Relaxed structures from a DFT study of these cases:
- an O vacancy with added H near the interface of monoclinic HfO2(001) on amorphous SiO2
- an O vacancy near the interface of monoclinic HfO2(001) on amorphous SiO2

They can include metastable forms and reference structures, such as a clean host or a free molecule. Learned potentials proposed many of the starting structures, and made any amorphous part.

A periodic cell (Hf50O177Si39), relaxed in r2SCAN:
266
Lattice="11.4649 0 0 0.1224 11.5557 0 0 0 26.6217" pbc="T T T"
O 10.633 1.747 0.024
O 0.543 4.044 0.06
O 1.058 6.658 0.132
O 2.891 8.576 0.135
O 7.913 8.822 0.097
O 3.535 11.3 0.198
O 7.355 0.372 0.515
O 0.576 9.25 0.496
O 9.513 5.238 0.573
O 2.855 2.318 0.651
O 6.011 6.007 0.725
Hf 5.684 11.197 0.82
Hf 3.983 6.896 0.948
Hf 9.939 8.97 0.973
Hf 7.522 4.619 1.074
Hf 9.055 0.819 1.313
Hf 0.773 2.222 1.257
Hf 6.759 7.754 1.532
Hf 0.128 5.583 1.592
Hf 2.368 10.025 1.567
O 8.183 2.749 1.684
Hf 4.49 3.255 1.67
O 1.204 0.298 1.763
O 3.616 5.034 1.912
O 10.597 7.327 1.993
O 6.101 9.725 1.991
O 5.322 1.404 2.287
O 10.074 10.702 2.359
O 7.822 6.016 2.539
O 0.917 3.744 2.568
O 3.238 8.276 2.587
O 10.764 1.75 2.692
O 6.185 4.01 2.701
O 8.591 8.625 2.732
O 3.901 10.844 2.758
O 1.519 6.246 2.933
O 8.061 0.542 3.184
O 10.355 5.112 3.282
O 1.207 9.72 3.264
O 3.447 2.841 3.369
O 5.835 7.436 3.379
Hf 7.142 2.294 3.595
Hf 0.276 11.539 3.626
Hf 9.464 6.949 3.714
Hf 4.864 9.24 3.711
Hf 2.539 4.687 3.792
Hf 3.943 0.955 4.045
Hf 8.621 10.268 4.044
Hf 10.829 3.352 4.15
Hf 1.737 7.924 4.143
Hf 6.312 5.633 4.197
O 1.905 0.729 4.399
O 8.817 3.013 4.465
O 4.306 5.342 4.539
O 6.641 9.916 4.508
O 11.197 7.567 4.574
O 5.845 1.298 4.962
O 10.503 10.526 5.009
O 1.268 3.623 5.141
O 8.203 5.906 5.153
O 3.645 8.216 5.167
O 11.122 1.435 5.309
O 6.573 3.756 5.335
O 4.363 10.693 5.326
O 8.923 8.371 5.391
O 2.047 6.066 5.458
O 3.575 1.963 5.929
O 1.346 8.963 5.928
O 8.247 11.31 5.873
O 10.463 4.339 5.982
O 5.944 6.609 6.034
Hf 1.56 1.704 6.283
Hf 8.45 4.036 6.342
Hf 10.826 8.598 6.344
Hf 6.265 10.926 6.288
Hf 3.922 6.337 6.402
Hf 9.867 0.391 6.683
Hf 5.29 2.718 6.692
Hf 3.097 9.629 6.742
Hf 0.74 5.032 6.816
Hf 7.693 7.332 6.8
O 2.118 11.418 7.039
O 8.944 2.211 7.113
O 6.719 9.119 7.133
O 4.362 4.508 7.153
O 11.294 6.834 7.243
O 6.189 1.033 7.631
O 10.855 10.266 7.631
O 1.638 3.32 7.725
O 8.557 5.627 7.781
O 3.991 7.941 7.782
O 0.076 1.27 7.937
O 4.763 10.501 7.932
O 6.994 3.609 7.974
O 2.434 5.892 8.064
O 9.336 8.173 8.05
O 8.785 0.054 8.498
O 4.271 2.413 8.539
O 1.988 9.277 8.511
O 11.141 4.688 8.64
O 6.64 7.012 8.687
Hf 7.891 1.855 8.89
Hf 1.069 11.092 8.871
Hf 3.313 4.186 8.989
Hf 5.653 8.794 8.954
Hf 10.215 6.501 9.086
Hf 4.685 0.582 9.28
Hf 0.149 2.866 9.376
Hf 7.084 5.186 9.434
Hf 9.36 9.82 9.358
Hf 2.481 7.539 9.466
O 2.688 0.236 9.667
O 7.38 9.509 9.748
O 9.617 2.421 9.858
O 5.079 4.873 9.873
O 0.515 7.083 9.937
O 6.574 0.825 10.244
O 11.241 10.109 10.203
O 2.011 3.156 10.314
O 8.947 5.362 10.403
O 4.415 7.718 10.403
O 0.444 0.973 10.543
O 7.314 3.277 10.525
O 5.122 10.219 10.521
O 2.815 5.584 10.66
O 9.673 7.9 10.744
O 4.303 1.606 11.072
O 2.098 8.83 11.118
O 8.956 10.95 11.137
O 11.241 3.843 11.268
Hf 2.3 1.196 11.531
O 6.701 6.105 11.527
Hf 9.201 3.614 11.586
Hf 4.695 5.907 11.646
Hf 7.047 10.448 11.613
Hf 0.1 8.238 11.723
Hf 6.115 2.183 11.791
Hf 10.741 11.521 11.838
Hf 3.842 9.456 11.911
Hf 1.542 4.573 12.047
Hf 8.392 7.019 12.389
O 7.518 8.755 12.391
O 3.022 11.137 12.362
O 4.994 3.841 12.506
O 1.449 6.88 12.602
O 11.001 9.827 12.724
O 9.63 1.642 12.799
O 7.197 0.662 12.883
O 2.527 2.875 12.856
O 7.598 3.065 13.039
O 4.004 7.702 13.013
O 0.695 0.664 13.143
O 9.336 4.928 13.089
O 5.452 10.496 13.103
O 10.464 7.064 13.186
O 3.273 5.385 13.297
O 4.769 1.582 13.619
Si 8.24 1.701 13.647
Si 3.982 3.084 13.56
Si 2.71 6.882 13.612
O 0.459 4.77 13.669
Si 10.568 5.573 13.943
Si 5.037 0.038 14.259
O 1.616 9.847 14.28
O 8.04 6.925 14.372
Si 0.854 11.316 14.476
O 3.849 3.49 15.077
O 2.315 7.425 15.092
O 3.947 11.02 15.121
O 10.816 11.059 15.078
O 8.201 1.691 15.273
O 6.147 0.257 15.405
O 10.371 5.383 15.541
O 8.984 9.136 15.476
Si 1.617 8.82 15.55
O 1.555 0.455 15.712
Si 8.222 7.712 15.75
O 11.53 8.653 15.945
Si 10.357 9.788 15.989
Si 6.888 1.414 16.239
Si 2.912 11.151 16.338
O 5.997 2.773 16.413
O 6.782 8.01 16.4
Si 4.599 3.61 16.49
O 4.77 5.196 16.742
O 2.422 9.634 16.716
O 9.02 6.945 16.971
Si 10.233 5.879 17.069
O 0.151 6.575 17.548
O 10.193 10.295 17.5
O 3.427 0.362 17.601
O 3.561 3.014 17.567
O 4.574 7.767 17.612
O 7.197 0.844 17.721
Si 6.063 8.424 17.766
Si 4.216 6.203 17.893
O 6.22 10.018 17.926
O 2.637 6.038 18.102
O 9.992 4.716 18.218
Si 3.092 1.732 18.415
O 1.511 1.743 18.72
Si 1.207 6.378 18.748
Si 7.01 11.166 18.758
O 6.661 7.8 19.149
Si 10.045 10.59 19.066
O 5.013 5.737 19.221
O 10.745 0.379 19.407
O 8.45 10.721 19.376
O 1.308 7.722 19.622
Si 10.715 4.398 19.669
O 0.68 5.163 19.677
Si 0.369 1.481 19.845
O 3.969 1.781 19.758
O 10.724 9.396 19.936
O 10.988 2.843 19.979
Si 6.167 6.533 20.018
O 6.001 11.533 19.969
O 7.432 5.587 20.282
Si 0.706 8.914 20.502
O 1.796 10.127 20.458
Si 4.792 0.852 20.784
O 9.824 4.916 20.921
O 1.145 1.003 21.212
O 5.485 6.941 21.442
Si 8.341 5.066 21.508
O 3.638 0.002 21.587
Si 2.156 11.235 21.596
O 5.686 1.775 21.758
O 5.199 4.326 21.938
O 7.725 3.629 21.996
O 0.552 8.457 22.054
Si 6.222 3.147 22.397
Si 4.995 5.833 22.514
O 8.295 6.176 22.712
O 3.504 6.05 23.045
O 1.676 10.6 23.034
Si 0.749 9.286 23.432
O 5.946 5.913 23.827
O 6.238 2.901 24.008
Si 7.379 6.603 23.991
O 10.763 9.706 23.995
O 7.185 8.176 24.244
O 10.35 0.624 24.304
O 11.489 2.954 24.37
O 1.61 5.057 24.409
Si 3.168 5.407 24.509
O 8.294 10.461 24.499
O 1.388 8.376 24.606
O 3.916 3.968 24.651
O 10.546 5.333 24.786
Si 9.847 10.751 24.803
Si 11.319 1.57 25.149
Si 5.081 2.979 25.118
Si 0.344 4.384 25.081
O 4.279 1.534 25.245
O 8.042 5.926 25.329
Si 7.292 9.432 25.287
O 1.416 1.108 25.571
O 3.642 6.323 25.707
O 5.927 10.145 25.729
Si 9.599 6.129 25.811
O 10.041 7.643 26.001
Si 2.977 1.13 26.127
Si 1.4 8.134 26.212
O 9.938 10.755 26.427
O 5.721 3.348 26.58

A periodic cell (Hf50O177Si39, charge +2), relaxed in HSE06:
266
Lattice="11.4649 0 0 0.1224 11.5557 0 0 0 26.6217" pbc="T T T"
O 10.686 1.757 0.031
O 0.543 4.109 0.102
O 2.856 8.654 0.112
O 7.969 8.827 0.102
O 3.551 11.318 0.191
O 1.219 6.768 0.255
O 0.555 9.325 0.478
O 7.343 0.249 0.629
O 9.509 5.264 0.563
O 2.852 2.323 0.66
O 6.287 6.19 0.664
Hf 5.653 11.109 0.752
Hf 9.972 9.009 0.962
Hf 7.51 4.635 1.067
Hf 3.12 6.732 1.116
Hf 9.059 0.817 1.335
Hf 0.784 2.23 1.277
Hf 11.456 5.55 1.633
Hf 2.377 10.088 1.581
O 8.2 2.727 1.675
Hf 4.532 3.166 1.669
Hf 6.929 7.743 1.651
O 1.225 0.315 1.778
O 5.772 9.417 1.766
O 3.582 4.926 1.884
O 10.604 7.343 2.028
O 5.321 1.367 2.274
O 10.073 10.672 2.378
O 0.884 3.761 2.594
O 7.865 5.995 2.617
O 3.231 8.283 2.563
O 10.784 1.729 2.702
O 6.192 4.012 2.671
O 8.566 8.588 2.697
O 1.648 6.264 2.765
O 3.917 10.831 2.774
O 8.117 0.558 3.217
O 10.382 5.118 3.311
O 5.8 7.405 3.331
O 1.222 9.719 3.257
O 3.475 2.822 3.38
Hf 7.168 2.294 3.601
Hf 4.848 9.217 3.739
Hf 0.294 11.54 3.658
Hf 2.541 4.627 3.811
Hf 9.472 6.939 3.773
Hf 3.956 0.937 4.08
Hf 8.651 10.275 4.072
Hf 10.838 3.308 4.202
Hf 6.308 5.613 4.225
Hf 1.722 7.93 4.178
O 1.916 0.716 4.412
O 6.637 9.958 4.383
O 8.827 3.027 4.464
O 4.297 5.321 4.515
O 11.222 7.53 4.59
O 5.862 1.3 4.953
O 10.526 10.529 5.022
O 3.628 8.212 5.145
O 1.284 3.602 5.152
O 8.205 5.916 5.185
O 11.137 1.434 5.314
O 6.587 3.755 5.319
O 4.385 10.671 5.327
O 2.034 6.054 5.399
O 8.943 8.374 5.359
O 3.591 1.938 5.935
O 1.348 8.956 5.922
O 8.258 11.271 5.862
O 10.471 4.326 5.983
O 5.929 6.611 6.005
Hf 1.577 1.691 6.316
Hf 6.274 10.928 6.284
Hf 8.456 4.031 6.367
Hf 3.913 6.323 6.398
Hf 10.83 8.595 6.372
Hf 9.874 0.386 6.72
Hf 5.302 2.717 6.711
Hf 0.742 5.029 6.846
Hf 7.687 7.326 6.824
Hf 3.102 9.628 6.771
O 2.123 11.405 7.044
O 8.941 2.197 7.104
O 4.361 4.502 7.133
O 6.703 9.11 7.083
O 11.3 6.831 7.244
O 6.188 1.01 7.617
O 10.858 10.249 7.639
O 1.637 3.306 7.728
O 8.551 5.616 7.785
O 3.986 7.927 7.76
O 0.082 1.251 7.934
O 4.768 10.488 7.923
O 6.997 3.59 7.962
O 2.436 5.877 8.032
O 9.334 8.164 8.025
O 8.792 0.047 8.491
O 4.287 2.414 8.53
O 1.994 9.271 8.507
O 11.148 4.683 8.63
O 6.641 7.012 8.658
Hf 7.893 1.845 8.903
Hf 1.074 11.084 8.893
Hf 3.319 4.178 8.995
Hf 5.65 8.79 8.955
Hf 10.211 6.491 9.098
Hf 4.677 0.575 9.293
Hf 0.146 2.859 9.397
Hf 9.358 9.803 9.383
Hf 7.082 5.184 9.456
Hf 2.475 7.528 9.483
O 2.685 0.251 9.657
O 7.37 9.518 9.724
O 9.616 2.417 9.848
O 5.077 4.873 9.861
O 0.514 7.067 9.938
O 6.568 0.835 10.239
O 11.242 10.118 10.204
O 2.013 3.167 10.313
O 8.954 5.353 10.388
O 4.418 7.727 10.383
O 0.448 0.975 10.547
O 7.321 3.276 10.516
O 5.121 10.221 10.513
O 2.823 5.592 10.644
O 9.678 7.909 10.713
O 4.3 1.609 11.059
O 2.103 8.807 11.109
O 8.957 10.941 11.129
O 11.239 3.833 11.255
Hf 2.302 1.206 11.544
O 6.701 6.1 11.495
Hf 9.202 3.604 11.592
Hf 4.692 5.906 11.647
Hf 7.043 10.458 11.612
Hf 0.097 8.23 11.727
Hf 6.106 2.192 11.798
Hf 3.847 9.455 11.913
Hf 10.743 11.518 11.852
Hf 1.537 4.581 12.055
O 3.004 11.124 12.324
Hf 8.372 7.022 12.418
O 7.491 8.753 12.362
O 4.993 3.859 12.492
O 1.444 6.862 12.599
O 11.001 9.817 12.712
O 9.619 1.641 12.789
O 7.192 0.668 12.873
O 2.534 2.887 12.857
O 7.6 3.061 13.026
O 4.003 7.675 12.982
O 0.693 0.656 13.147
O 9.312 4.942 13.071
O 5.439 10.52 13.093
O 10.445 7.06 13.168
O 3.262 5.375 13.286
O 4.777 1.612 13.595
Si 8.234 1.701 13.649
Si 3.986 3.117 13.565
O 0.428 4.761 13.645
Si 2.707 6.876 13.607
Si 10.548 5.571 13.932
Si 5.038 0.069 14.252
O 1.617 9.854 14.275
O 7.995 6.931 14.371
Si 0.843 11.312 14.486
O 3.885 3.525 15.077
O 2.325 7.44 15.071
O 10.799 11.04 15.058
O 3.923 11.093 15.094
O 8.197 1.698 15.267
O 6.145 0.281 15.392
O 10.357 5.386 15.52
Si 1.639 8.835 15.55
O 9.014 9.084 15.466
O 1.522 0.448 15.728
Si 8.2 7.699 15.763
O 0.098 8.674 15.971
Si 10.361 9.775 15.989
Si 6.889 1.426 16.244
Si 2.908 11.173 16.332
O 6.008 2.786 16.422
O 6.778 8.056 16.412
Si 4.614 3.624 16.506
O 2.468 9.642 16.694
O 4.781 5.203 16.783
O 8.965 6.885 16.964
Si 10.199 5.849 17.057
O 0.092 6.574 17.55
O 10.158 10.3 17.484
O 3.414 0.376 17.597
O 3.563 3.015 17.557
O 4.561 7.775 17.6
O 7.191 0.843 17.717
Si 6.04 8.441 17.777
Si 4.179 6.223 17.898
O 2.594 6.064 18.048
O 6.194 10.031 17.963
O 9.984 4.66 18.174
Si 3.084 1.744 18.409
O 1.505 1.759 18.712
Si 1.17 6.368 18.724
Si 7.003 11.18 18.768
Si 10.029 10.598 19.048
O 6.625 7.802 19.158
O 4.914 5.786 19.268
O 10.746 0.375 19.379
O 8.443 10.735 19.379
Si 10.701 4.369 19.628
O 0.662 5.139 19.643
O 1.273 7.695 19.624
Si 0.362 1.476 19.824
O 3.953 1.787 19.757
O 10.71 9.401 19.91
O 5.894 0.02 19.989
O 10.975 2.828 19.983
Si 6.114 6.546 20.022
O 7.359 5.564 20.245
Si 0.68 8.906 20.474
O 1.791 10.097 20.452
Si 4.777 0.865 20.783
O 9.786 4.907 20.853
O 1.134 0.983 21.188
Si 8.31 5.059 21.437
O 5.483 6.957 21.473
Si 2.151 11.225 21.563
O 3.75 11.55 21.574
O 5.628 1.798 21.792
O 7.698 3.635 21.967
O 5.172 4.353 22.014
O 0.495 8.467 22.035
Si 6.209 3.16 22.398
Si 5.012 5.87 22.562
O 8.297 6.187 22.629
O 1.663 10.601 23.013
O 3.558 6.126 23.186
Si 0.72 9.309 23.383
O 5.989 5.958 23.856
Si 7.437 6.623 23.926
O 6.288 2.91 24.019
O 10.761 9.731 24.018
O 7.291 8.197 24.21
O 10.376 0.657 24.313
O 0.085 2.969 24.397
O 1.675 5.075 24.498
O 8.305 10.513 24.521
Si 3.234 5.411 24.603
O 1.352 8.383 24.57
O 3.969 3.969 24.703
O 10.62 5.357 24.795
Si 9.859 10.794 24.802
Si 5.163 3.011 25.141
Si 0.39 4.392 25.099
Si 11.364 1.579 25.151
O 8.131 5.948 25.239
O 4.378 1.56 25.349
Si 7.347 9.423 25.266
O 1.464 1.111 25.551
O 5.955 10.098 25.69
Si 9.636 6.142 25.778
O 3.636 6.222 25.915
O 10.165 7.618 26.049
Si 3.007 1.157 26.123
Si 1.362 8.26 26.16
O 9.939 10.793 26.434
O 5.801 3.426 26.603

A periodic cell (Hf50O177Si39, charge +1, net moment 1 μB), relaxed in HSE06:
266
Lattice="11.4649 0 0 0.1224 11.5557 0 0 0 26.6217" pbc="T T T"
O 10.668 1.772 0.059
O 0.573 4.109 0.102
O 2.853 8.697 0.125
O 7.924 8.779 0.071
O 3.557 11.342 0.214
O 1.251 6.773 0.264
O 9.547 5.288 0.519
O 6.459 6.016 0.494
O 0.541 9.328 0.532
O 7.354 0.263 0.621
O 2.87 2.332 0.645
Hf 5.663 11.127 0.786
Hf 9.918 8.99 0.978
Hf 7.638 4.603 1.141
Hf 3.342 6.793 1.095
Hf 9.067 0.793 1.35
Hf 0.796 2.24 1.284
Hf 6.765 7.653 1.541
Hf 0.079 5.592 1.623
Hf 2.366 10.096 1.601
O 8.233 2.68 1.715
Hf 4.553 3.18 1.67
O 1.221 0.333 1.8
O 5.853 9.507 1.845
O 3.629 4.951 1.896
O 10.602 7.348 2.027
O 5.344 1.38 2.324
O 10.07 10.666 2.394
O 0.9 3.777 2.592
O 7.837 5.997 2.622
O 3.2 8.339 2.604
O 10.791 1.744 2.717
O 6.215 3.993 2.697
O 8.52 8.586 2.686
O 1.666 6.273 2.817
O 3.912 10.855 2.792
O 8.103 0.532 3.235
O 10.371 5.123 3.278
O 1.205 9.74 3.289
O 3.453 2.817 3.37
O 5.809 7.395 3.364
Hf 7.156 2.266 3.617
Hf 9.452 6.954 3.741
Hf 4.856 9.223 3.734
Hf 0.281 11.548 3.668
Hf 2.546 4.637 3.812
Hf 3.948 0.947 4.085
Hf 8.633 10.245 4.067
Hf 10.829 3.333 4.184
Hf 6.307 5.608 4.235
Hf 1.721 7.94 4.174
O 1.907 0.723 4.432
O 6.63 9.95 4.436
O 8.822 3.029 4.473
O 4.3 5.308 4.543
O 11.206 7.543 4.586
O 5.853 1.291 4.987
O 10.512 10.525 5.035
O 1.272 3.608 5.153
O 8.203 5.912 5.188
O 3.629 8.206 5.165
O 11.124 1.438 5.325
O 6.583 3.745 5.344
O 4.374 10.67 5.342
O 2.034 6.051 5.424
O 8.929 8.37 5.364
O 3.581 1.955 5.945
O 1.344 8.953 5.941
O 8.251 11.268 5.88
O 10.466 4.337 5.984
O 5.93 6.599 6.032
Hf 1.567 1.695 6.312
Hf 6.269 10.926 6.292
Hf 8.454 4.031 6.365
Hf 3.909 6.326 6.405
Hf 10.825 8.596 6.362
Hf 9.865 0.383 6.712
Hf 5.296 2.716 6.719
Hf 0.739 5.032 6.838
Hf 7.684 7.323 6.821
Hf 3.099 9.627 6.768
O 8.937 2.199 7.114
O 6.7 9.105 7.104
O 2.12 11.408 7.054
O 4.358 4.503 7.154
O 11.293 6.831 7.249
O 6.184 1.015 7.639
O 10.853 10.252 7.647
O 1.632 3.314 7.734
O 8.549 5.618 7.795
O 3.983 7.93 7.778
O 0.079 1.256 7.943
O 4.766 10.49 7.936
O 6.996 3.594 7.977
O 2.432 5.882 8.047
O 9.331 8.167 8.031
O 8.791 0.05 8.503
O 4.278 2.411 8.543
O 1.993 9.275 8.518
O 11.14 4.684 8.637
O 6.642 7.011 8.676
Hf 7.891 1.846 8.904
Hf 1.071 11.086 8.889
Hf 3.314 4.179 8.995
Hf 5.65 8.788 8.958
Hf 10.211 6.494 9.092
Hf 4.679 0.574 9.296
Hf 0.144 2.861 9.393
Hf 9.358 9.806 9.377
Hf 7.08 5.183 9.454
Hf 2.475 7.532 9.479
O 2.684 0.246 9.668
O 7.371 9.52 9.732
O 9.614 2.419 9.858
O 5.075 4.871 9.871
O 0.512 7.073 9.94
O 11.24 10.115 10.21
O 6.567 0.832 10.252
O 2.007 3.163 10.319
O 8.947 5.362 10.405
O 4.414 7.723 10.395
O 7.321 3.275 10.526
O 5.122 10.217 10.522
O 0.445 0.974 10.551
O 2.819 5.588 10.651
O 9.675 7.91 10.717
O 4.299 1.608 11.069
O 2.101 8.813 11.116
O 8.955 10.942 11.136
O 11.237 3.837 11.261
Hf 2.301 1.201 11.541
O 6.696 6.099 11.505
Hf 9.202 3.606 11.594
Hf 4.69 5.907 11.646
Hf 7.044 10.454 11.613
Hf 0.099 8.237 11.723
Hf 6.107 2.191 11.801
Hf 10.74 11.517 11.849
Hf 3.844 9.454 11.916
Hf 1.538 4.577 12.05
O 3.009 11.127 12.34
Hf 8.378 7.017 12.395
O 7.497 8.749 12.365
O 4.991 3.853 12.501
O 1.443 6.87 12.603
O 11.002 9.821 12.72
O 9.617 1.638 12.799
O 7.189 0.666 12.883
O 2.529 2.881 12.858
O 7.597 3.062 13.034
O 4.003 7.68 12.992
O 9.318 4.936 13.082
O 5.444 10.511 13.101
O 0.686 0.654 13.151
O 10.449 7.06 13.159
O 3.261 5.376 13.289
O 4.772 1.602 13.602
Si 3.981 3.104 13.562
O 0.436 4.764 13.648
Si 2.707 6.876 13.607
Si 8.231 1.701 13.653
Si 10.556 5.577 13.927
Si 5.036 0.061 14.253
O 1.616 9.85 14.278
O 8.002 6.922 14.356
Si 0.839 11.306 14.484
O 3.867 3.505 15.076
O 2.329 7.436 15.076
O 10.802 11.033 15.075
O 3.928 11.072 15.1
O 8.19 1.7 15.274
O 6.137 0.28 15.4
O 10.38 5.41 15.52
Si 1.637 8.829 15.549
O 9.011 9.076 15.474
O 1.525 0.447 15.721
Si 8.191 7.689 15.746
O 0.095 8.658 15.961
Si 10.362 9.761 15.994
Si 6.881 1.426 16.248
Si 2.905 11.167 16.328
O 5.997 2.787 16.428
O 6.761 8.05 16.377
Si 4.599 3.622 16.5
O 2.453 9.641 16.7
O 4.751 5.207 16.754
O 8.935 6.868 16.958
Si 10.189 5.856 17.056
O 10.168 10.27 17.496
O 3.415 0.375 17.59
O 3.554 3.018 17.56
O 11.517 6.61 17.587
O 4.55 7.78 17.575
O 7.186 0.84 17.72
Si 6.036 8.43 17.75
Si 4.153 6.23 17.868
O 6.206 10.017 17.947
O 2.566 6.089 18.02
O 9.992 4.642 18.148
Si 3.082 1.739 18.407
O 1.504 1.748 18.709
Si 1.155 6.379 18.733
Si 7.002 11.167 18.763
O 6.623 7.77 19.117
Si 10.033 10.583 19.058
O 4.882 5.777 19.234
O 10.746 0.365 19.379
O 8.444 10.726 19.375
Si 10.701 4.359 19.608
O 0.666 5.124 19.625
O 3.957 1.779 19.749
O 1.272 7.685 19.658
Si 0.362 1.467 19.824
O 10.714 9.396 19.934
O 10.973 2.819 19.972
Si 6.103 6.515 19.979
O 6.004 11.549 19.977
O 7.334 5.507 20.172
Si 0.684 8.903 20.506
O 1.794 10.095 20.467
Si 4.784 0.861 20.778
O 9.776 4.912 20.813
O 1.136 0.982 21.188
Si 8.296 5.075 21.39
O 5.488 6.937 21.427
O 3.631 0.002 21.577
Si 2.154 11.226 21.578
O 5.664 1.798 21.75
O 7.708 3.664 21.977
O 5.177 4.339 21.992
O 0.506 8.473 22.066
Si 6.22 3.158 22.394
Si 5.03 5.861 22.538
O 8.277 6.273 22.502
O 1.665 10.613 23.026
O 3.578 6.134 23.155
Si 0.718 9.323 23.417
O 6.035 5.958 23.802
Si 7.462 6.68 23.845
O 6.285 2.863 24.001
O 10.745 9.76 24.005
O 7.24 8.244 24.147
O 10.342 0.674 24.341
O 0.065 2.977 24.415
O 1.723 5.03 24.475
O 8.287 10.52 24.533
Si 3.268 5.42 24.581
O 1.339 8.417 24.613
O 4.031 4.001 24.669
O 10.705 5.413 24.787
Si 9.838 10.799 24.82
Si 5.14 2.953 25.114
Si 0.427 4.398 25.105
O 8.235 6.022 25.093
O 4.274 1.542 25.213
Si 11.336 1.592 25.178
Si 7.314 9.425 25.26
O 1.426 1.109 25.587
Si 9.682 6.185 25.744
O 5.934 10.11 25.711
O 3.674 6.257 25.867
O 10.195 7.662 26.044
Si 2.989 1.155 26.113
Si 1.354 8.265 26.211
O 9.927 10.782 26.448
O 5.754 3.264 26.597
